Calculated properties

- interstitial H near the amorphous SiO<sub>2</sub>/β-Ga<sub>2</sub>O<sub>3</sub>(010) interface, 0.6 Å into the amorphous SiO2 from interface 2, bonded to 1 O at charge +1, bonded to 1 Ga at charge -1: HSE06 (remark: one site in one model; this method missed its lab check) isotropic 17O hyperfine splitting constant of the atom bearing the most spin density, in the 0 charge state -107.6 MHz
- O interstitial near the amorphous HfO<sub>2</sub>/amorphous In<sub>2</sub>O<sub>3</sub> interface, 2.5 Å into the amorphous HfO2 from interface 1, bonded to 2 Hf + 1 O at charge +2, bonded to 3 Hf at charge -2: HSE06 (remark: one site in one model; the defect moves or rebonds away from this site; this method missed its lab check) isotropic 17O hyperfine splitting constant of the atom bearing the most spin density, in the -1 charge state -50.4 MHz
- interstitial O near the interface of HfO2/SiO2 on Si(001), 0.8 Å into the Si from interface 1, the upper (001) face of Si against SiO2, bonded to 2 Si at charge 0, bonded to 2 Si at charge -2: HSE06 (remark: one site in one model; its depth differs with its charge; this method missed its lab check) isotropic 17O hyperfine splitting constant of the atom bearing the most spin density, in the -1 charge state -60.8 MHz
- In_Hf near the a-HfO<sub>2</sub>/a-InGaZnO<sub>4</sub> interface, 1.5 Å into the amorphous HfO2 from interface 1, at a site bonded to 6 O: HSE06 (remark: one site in one model; this method missed its lab check) isotropic 17O hyperfine splitting constant of the atom bearing the most spin density, in the 0 charge state -47.3 MHz